DFT results

Ge on Ga's site with added H near the interface of Al2O3 on cation-terminated In0.5Ga0.5As(001), 3.6 Å deep in In0.5Ga0.5As, from interface 1 at its cation-terminated top (001) face bordering Al2O3
functional: DFT-HSE06
remark: one site in one model; shallow levels aren't counted; the passivant doesn't stay bonded at the defect; includes a wider rearrangement of the stack
charge state stable throughout the band gap of In0.5Ga0.5As: 2 e

SiH(CH3)(NH2)2 + NH3 → SiH(NH2)3 + CH4 (gas-phase protonolysis)
functional: transition-state theory with Eckart tunneling on ωB97M-V//ωB97X-D3(BJ)
remark: this method missed its lab check on rates
high-pressure-limit log₁₀(reaction efficiency per collision) at 100 °C: -28.4
high-pressure-limit log₁₀(reaction efficiency per collision) at 200 °C: -23.7
high-pressure-limit log₁₀(reaction efficiency per collision) at 300 °C: -20.6
high-pressure-limit log₁₀(reaction efficiency per collision) at 400 °C: -18.3

amorphous ternary oxide containing indium and zinc in a mole ratio of 1 to 5, O atom (bonded to 4 Zn at 1.94 to 2.03 Å), pristine, quenched model 3
functional: HSE06 on r2SCAN geometries
remark: such values missed their lab check; a learned potential made the glass
¹⁷O quadrupolar coupling constant C_Q: -2.41 MHz

hydroxylated (-111) surface of monoclinic ZrO2 with 4.5 bridging OH groups per nm², surface O atom (bonded to 3 Zr, and to Si of the adsorbate; 1.1 Å below the adsorbate-free surface's top heavy atom) beside intact adsorbed SiH2(NEt2)2, adsorbed at an areal density of 0.75/nm²
functional: r2SCAN+rVV10
remark: a bond of the surface opens
shortest O-Zr bond distance: 2.17 angstrom
longest O-Zr bond distance: 2.44 angstrom
r(O_surf–Si_ads): 1.71 angstrom

the aqueous cleavage of the Ge-Si bond of Ge(SiH3)3-SiH3 (a cluster model of SiGe) by water (helped by H3PO4), 3 further explicit waters, etchant at 1 mol/L, direct path with no adduct
functional: ωB97M-V/C-PCM//B3LYP-D4
remark: this method missed its lab check
Gibbs energy change ΔG for forming the prereaction complex from the separated reactants at 25 °C: 44.2 kJ/mol
relative free energy of the TS (Ge-O formation, Ge-Si cleavage and H transfer, separated reactants = 0, 25 °C): 205.1 kJ/mol
product-complex free energy at 25 °C, referenced to the free reactants: 59.8 kJ/mol

amorphous ternary oxide containing indium and zinc in a mole ratio of 2 to 1, In atom (bonded to 5 O; 2.88 Å from the defect) at an O vacancy holding two H (charge +2; as one H on metal and a hydroxyl; the missing O was bonded to 2 In and 2 Zn; nearest metals Zn at 2.2 Å, In at 2.2 Å, Zn at 2.3 Å, In at 2.6 Å and In at 2.9 Å)
functional: DFT-r2SCAN
remark: such values missed their lab check, which had only other elements; a learned potential made the glass; includes a lasting rearrangement of the glass
nuclear quadrupole interaction constant C_Q(¹¹⁵In): -295 MHz
quadrupole asymmetry parameter η: 0.89

gas-phase ion-pair formation e⁻ + InMe2(iPr-amd) → InMe2⁺ + iPr-amd⁻ + e⁻, iPr-amd: N,N'-diisopropylacetamidinato
functional: PBE0-D3(BJ)//ωB97X-D3(BJ)
remark: not checked against measurements
minimum energy thermochemically required for the reaction at 0 K: 7.64 eV

Al-substituted Pbca Hf0.5Zr0.5O2 (antipolar orthorhombic), Al/(all cations) = 12.5%, compensating O vacancy site fraction = 3.12%, epitaxially strained to the (001) plane of the polar phase at +2% biaxial strain, in its own lowest-energy orientation, single Hf14Zr14Al4O62 SQS
functional: r2SCAN+rVV10
ECN of O: 3.2
mean bond length at O sites: 2.108 angstrom

amorphous ternary oxide containing gallium and zinc in a mole ratio of 2 to 1, O atom (bonded to 2 Ga and 2 Zn; 3.57 Å from the defect) at an O vacancy (charge +2; the missing O was bonded to 2 Ga and 2 Zn; nearest metals Ga at 2.1 Å, Ga at 2.3 Å, Zn at 2.4 Å, Zn at 2.7 Å and Ga at 3.6 Å)
functional: HSE06 on r2SCAN geometries
remark: such values missed their lab check; a learned potential made the glass
¹⁷O quadrupolar coupling constant C_Q: -2.82 MHz

GaAlSb2 [P-4m2], interstitial Li, an ordered alloy, in the growth that favours it most, with chemical potentials relative to the elements of -0.88 eV for Li
functional: r2SCAN+rVV10 with HSE06 band edges
remark: a lower state may be missing; not checked against measurements
formation energy at the VBM for charge state +1: -0.14 eV
energy of defect formation with the Fermi level at the gap centre: 0.41 eV

hydroxylated α-Al2O3 (0001) with a bridging OH density of 15.3 nm⁻², reaction O-H* + In(NMe2)3 → O-In(NMe2)2* + HNMe2 (first ligand exchange), cell area 1.37 nm²
functional: transition-state theory on rev-vdW-DF2//r2SCAN+rVV10
remark: r2SCAN+rVV10 missed its lab check on barriers; a barrierless path may exist; the products lie above the transition state
base-10 log of the elementary-step rate constant, in s⁻¹, from the adsorbed initial state at 100 °C: 7.5
base-10 log of the elementary-step rate constant, in s⁻¹, from the adsorbed initial state at 200 °C: 8.6
base-10 log of the elementary-step rate constant, in s⁻¹, from the adsorbed initial state at 300 °C: 9.4
base-10 log of the elementary-step rate constant, in s⁻¹, from the adsorbed initial state at 400 °C: 9.9

hydroxylated tetragonal SrTiO3(001) (SrO termination, reconstructed) with Sr-Sr bridging OH and lattice OH, after replacing 6.6 OH per nm² with Cl, reaction OH(surface) + 1/2 Cl2(g) → Cl(surface) + 1/2 O2(g) + 1/2 H2(g), 1.21 nm² supercell
functional: HSE06//r2SCAN+rVV10
remark: not checked against measurements; a rebuilt layer, which a real surface needn't reach
mean differential reaction energy over the range from zero to this coverage: 0.89 eV